Calculated properties

gas-phase reaction TiCl3(OtBu) → TiCl3(OH) + Me2C=CH2
functional: ωB97M-V//PBE0-D3(BJ)
remark: not checked against measurements
reaction Gibbs energy, Δ_rG, at T = 500 K and p = 1 bar: -6 kJ mol⁻¹

the gas-phase reaction VI4 + NH3 → VI3(NH2) + HI
functional: ωB97M-V//PBE0-D3(BJ)
remark: not checked against measurements
reaction Gibbs energy, Δ_rG, at T = 500 K and p = 1 bar: 14 kJ mol⁻¹
reaction Gibbs energy, Δ_rG, at T = 700 K and p = 1 bar: 7 kJ mol⁻¹

gas-phase reaction WCl5(PH3) → WCl5 + PH3
functional: ωB97M-V//PBE0-D3(BJ)
remark: this method missed its lab check; spin-orbit coupling is treated only roughly
reaction Gibbs energy, Δ_rG, at T = 500 K and p = 1 bar: -9 kJ mol⁻¹
reaction Gibbs energy, Δ_rG, at T = 700 K and p = 1 bar: -37 kJ mol⁻¹